At the r2SCAN level, O interstitial in an amorphous In-Ga mixed oxide (In:Ga = 2:1 by moles of metal) (at a site where it rests at charge 0 as a peroxide ion, with O bonded to Ga at 1.98 Å, In at 2.30 Å, In at 2.32 Å, and O bonded to Ga at 2.13 Å, In at 2.13 Å, Fermi level at the conduction band minimum, against ½O2) (remark: a learned potential made the glass; not checked against measurements, and a related check on crystals missed; one site in one model) shows an E^f (q = 0) of 1.01 eV and an E^f (q = -2) of -0.34 eV. According to optB88-vdW//rev-vdW-DF2, atomic H adsorbed on Ir(111) precovered with 7.8 NH per nm² (1.03 nm² cell) (remark: the same calculation in rev-vdW-DF2 missed its lab check on clean surfaces) has an E_f [reference species: H₂(g)] of -0.47 eV and an E_ads − E_ads(clean surface), positive if weaker of 0.00 eV. According to r2SCAN, a-InGaZnO (In:Ga:Zn = 2:1:1) with one O atom replaced by N (mean over sites, Fermi level at the conduction band minimum, against ½N2 and ½O2) (remark: a learned potential made the glass; not checked against measurements, and a related check on crystals missed) has an E^f (q = +1) of 5.35 eV and an E^f (q = -1) of 4.17 eV. At the optB88-vdW//rev-vdW-DF2 level, atomic Al adsorbed on Co(0001) (remark: the same calculation in rev-vdW-DF2 missed its lab check) shows a ΔE_form vs. Al(s) of -0.41 eV.